TaNiCo₄ (F4̄3m, #216); PET-OMat-S (machine-learned potential); Hill shear modulus 75.68 GPa; isotropic Young's modulus in the Voigt–Reuss–Hill (VRH) scheme 199.7 GPa; C11 277.4 GPa; C12 138.0 GPa; C44 79.96 GPa; Hill-averaged Poisson ratio 0.320
ZrS₂ (R3̄m, #166), (0001) biaxial strain, ε_∥ = +1%, ε_⊥ = 0; HSE06+D3(BJ); calculated direct band gap 2.148 eV; total energy per atom referenced to zero strain 2.386 meV/atom; average in-plane normal stress (+ tensile, − compressive) 1.738 GPa
ordered HgSn₀.₅Ge₀.₅As₁.₅P₀.₅ (P1, #1); PET-MAD-S 1.6 (machine-learned potential); bulk modulus 61 GPa
Lu₃SnC (Pm3̄m, #221), lattice fixed to that of Sc₃SnC; DFT-r2SCAN; avg. NN distance r_NN 2.449 angstrom; average distance from the Lu site to its 2 nearest neighbors 2.261 angstrom
ScAu4Zn (P-1); HSE03; calculated band gap 0.00 eV
PtCu (P4mm, #99); r2SCAN+SOC; DOS within ~0.2 eV of E_F 0.732 states/eV per atom
LiRhS2 (P-3m1); PET-OMat-S (machine-learned potential); V/N 15.9 A^3/atom
Ga₂AlBAs₄ (R3m, #160); DFT-r2SCAN; lowest q = 0 optical phonon frequency ν_opt (minus sign if imaginary) 56.19 cm⁻¹
KHO (P21); DFT-PBEsol; calculated density 2.355 g cm⁻³; avg. NN distance r_NN 1.548 angstrom; average distance between K and its 11 nearest neighbours 2.806 angstrom [experiment: KHO (α, P21/m): density = 2.12 g/cm³ (298 K)]
cubic MgTi₂O₄, under uniaxial strain of +2% in the [001] direction; r2SCAN-L; calculated band gap 0.00 eV
Nb₃CrC₄ (Pm3̄m, #221); AM05; DOS within ~0.4 eV of E_F 0.443 states/eV per atom; spin polarization P close to the Fermi level 17.88 %; largest atomic spin magnetic moment 1.858 μB
Sc2RuCo (Fm-3m); DFT-r2SCAN; electron-phonon interaction constant lambda 0.173; electronic mean free path at room temperature 19.50 nm
ordered Ba₀.₅Sr₀.₅ScSe₃ (Cm, #8); DFT-PBEsol; lowest q = 0 optical phonon frequency ν_opt (minus sign if imaginary) 52.84 cm⁻¹; mean high-frequency relative permittivity 8.101; direction-averaged n(0) 2.846
CaZn₂Ge₂ (C2/m, #12); DFT-r2SCAN; DOS within ~0.2 eV of E_F 0.118 states/eV per atom; orientation-averaged ρλ product 90.35 10⁻¹⁶ Ω m²
Ga₄SnSb₂Te (I4̄2m, #121), pressure: 8 GPa; PET-OMat-S (machine-learned potential) (remark: without LO-TO splitting); ω_max(Γ) 264 cm⁻¹
PbSi₇ (R3, #146); DFT-HSE06; calculated band gap 0.00 eV
Ca₂RhCuN (P4/mmm, #123); DFT-PBEsol (remark: without LO-TO splitting); ω_max(Γ) 827 cm⁻¹
SrInAlGe₂ (P3m1, #156); DFT-HSE06; V/N 25.1 A^3/atom
Ti₂InC (P6₃/mmc, #194), (101̄0) biaxial strain, ε_∥ = +3.6%, ε_⊥ = 0; DFT-HSE06; DOS within ~0.2 eV of E_F 0.235 states/eV per atom
TiAs₂O₆Cl₂ (P3̄, #147); SevenNet-l3i5+D3(BJ) (machine-learned potential); E_f -1.55 eV/atom
Sc4Zr2Bi2ON (I4/mmm); DFT-PBEsol; DOS within ~0.2 eV of E_F 0.874 states/eV per atom
Ag₂AsPN₄ (I4̄, #82); PET-OMAD-S (machine-learned potential); Debye temperature from elastic constants 426.2 K
RbRhTe₂ (R3̄m, #166), lattice fixed to that of KRhTe₂; SCAN; calculated band gap 0.72 eV
B3 MgO; HSE06+BSE; binding energy of the lowest zero-momentum exciton 0.660 eV; energy of the lowest optically active exciton 4.532 eV; refractive index n at 589 nm with electron-hole interaction 1.826 [experiment: MgO (Fm-3m): exciton binding energy = 80 meV, refractive index = 1.74 (at 589 nm)]
ScGa2 (Cmcm); DFT-PBEsol (remark: without LO-TO splitting); ω_max(Γ) 272 cm⁻¹
HfSSe (Pnma, #62); DFT-PBEsol; calculated direct band gap 0.716 eV
MgZrIrCo (F4̄3m, #216), ε_biax = +1.5% in the (110) plane; TPSS; calculated band gap 0.00 eV
La₃ScS₄ (Pm3̄m, #221); DFT-HSE06; DOS within ~0.4 eV of E_F 0.496 states/eV per atom; Hill shear modulus 42.12 GPa; isotropic Young's modulus in the Voigt–Reuss–Hill (VRH) scheme 109.1 GPa; maximum phonon frequency at Γ (simulation cell) 290.5 cm⁻¹; ΔH_mix relative to ScS (Fm3̄m) and LaS (Fm3̄m) 120.5 meV/atom; Hill-averaged Poisson ratio 0.295
KHSe (I4mm); vdW-DF2 (remark: without LO-TO splitting); ω_max(Γ) 2269 cm⁻¹
Ba₂Hg (I4/mmm, #139); HISS (remark: without LO-TO splitting); ω_max(Γ) 85 cm⁻¹
CsRbGeCl₄ (I4mm, #107); DFT (LDA); bulk modulus 26 GPa
MgCd3Se2Te2 (Amm2); PET-MAD-S 1.6 (machine-learned potential); lowest q = 0 optical phonon frequency ν_opt (minus sign if imaginary) 30.66 cm⁻¹; orientation-averaged phonon thermal conductivity at room temperature 4.092 W/(m K); orientation-averaged phonon thermal conductivity at room temperature for isotopically pure material 4.171 W/(m K)